First-principles data

ReO3-type MoO3 [Pm-3m]
functional: DFT (PBE)
density ρ: 4.297 g cm⁻³
mean nearest-neighbour distance: 1.909 Å
cell parameter a: 3.817 Å
average nearest-neighbor distance at the 6-coordinate Mo site: 1.909 Å
lab value: MoO3 (Pnma): density 4.7 g/cm³ (298 K)